Computed values

DFT-PBE gives neutral V_Si in MoSiC2 (#160) (28-atom cell) (remark: doubtful: the average over energy may be far from the value at the Fermi level itself, and can even change the other way) a DOS near E_F (about ±0.4 eV) of 0.416 states/eV per atom. DFT-PBEsol gives BaGaSn4 (#156) (remark: doubtful) a DOS near E_F (about ±0.4 eV) of 0.464 states/eV per atom and a mixing enthalpy with respect to P6/mmm BaSn5 and P6/mmm BaGa5 of 22.86 meV per atom. DFT-r2SCAN predicts that Cl_N in delta-titanium nitride (1 in 16) has a DOS near E_F (about ±0.4 eV) of 0.409 states/eV per atom. DFT-PBEsol gives Sr substituting for Ce in MgCePd (P-62m) (11.1% Sr) a DOS near E_F (about ±0.4 eV) of 2.782 states/eV per atom, a spin polarisation near the Fermi level of 49.28 %, a total spin moment per cell of 6.674 μB and a highest spin magnetic moment among all atomic sites of 0.684 μB. r²SCAN+D3(BJ) predicts that Sc_Hf in HfNbS4 (#164) (1 in 4) has a DOS near E_F (about ±0.4 eV) of 0.383 states/eV per atom. DFT-r2SCAN predicts that HfTaTi2O8 (#12) has a DOS near E_F (about ±0.4 eV) of 0.241 states/eV per atom, a spin polarisation near the Fermi level of 80.03 % and a highest spin magnetic moment among all atomic sites of 0.431 μB. DFT-PBEsol gives Se_S in cobalt disulfide (CoS2) (#205) (12.5% Se) a DOS near E_F (about ±0.4 eV) of 0.635 states/eV per atom, a spin polarisation near the Fermi level of 11.83 % and a highest spin magnetic moment among all atomic sites of 0.729 μB. SCAN predicts that Ag substituting for Au in AuGaAl (I-4m2) (under +4.5% of biaxial strain in the (001) plane, 25% Ag) has a DOS near E_F (about ±0.4 eV) of 0.287 states/eV per atom. DFT (LDA) gives Au2PbP2 (#63) a DOS near E_F (about ±0.4 eV) of 0.311 states/eV per atom. DFT-r2SCAN gives a neutral Be vacancy (14-fold site) in Be12Ti (I4/mmm) (52-atom cell) a DOS near E_F (about ±0.4 eV) of 0.212 states/eV per atom. DFT (LDA) predicts that Hf5Zr2N7 (#166) has a DOS near E_F (about ±0.4 eV) of 0.304 states/eV per atom. DFT-r2SCAN predicts that neutral O_i in PtNi3Si4 (#38) (32-atom cell) has a DOS near E_F (about ±0.4 eV) of 0.261 states/eV per atom. r²SCAN+D3(BJ) predicts that Cu15Al4 (#123) has a DOS near E_F (about ±0.4 eV) of 0.284 states/eV per atom. DFT-PBE gives Li4Au2GaAs (Cm) a DOS near E_F (about ±0.4 eV) of 0.232 states/eV per atom. rev-vdW-DF2 predicts that neutral V_W in NbWSe4 (#187) (24-atom cell) (remark: doubtful) has a DOS near E_F (about ±0.4 eV) of 0.755 states/eV per atom. DFT-r2SCAN gives AuCu3Sn4 (#5) a DOS near E_F (about ±0.4 eV) of 0.307 states/eV per atom.